Calculated properties

According to r2SCAN meta-GGA, AlAs:Ge (F-43m, N_Ge = 6.8×10²⁰ cm⁻³, 3.12% of Al sites) (neutral dopants on a regular lattice, r2SCAN cell of the dopant-free crystal, SOC off) (remark: not checked against measurements) has a computed Ge s in-gap level position (majority spin, mean) relative to the valence band maximum of 1.68 eV, a computed bottom of the majority-spin Ge s level in the gap above the valence band edge of 1.42 eV, a computed E_top(Ge s, majority spin, in gap) − E_VBM of 1.77 eV, an occupation of the Ge s level in the gap, majority spin of 85 % and a localisation on Ge of the majority-spin Ge s defect level in the gap of 30 %.